* titanium monosilicide in Pnma, vacancy-mediated migration of Cr, substituting for Ti, with an Ti vacancy partner, cell setting b < c < a: optB86b-vdW on r2SCAN geometries magnetic moment of Cr in the lowest-energy state 1.16 Bohr magnetons
* tantalum in P4_2/mnm, Cr_Ta, most stable of the symmetry-inequivalent sites: PBEsol on r2SCAN geometries Cr magnetic moment 0 Bohr magnetons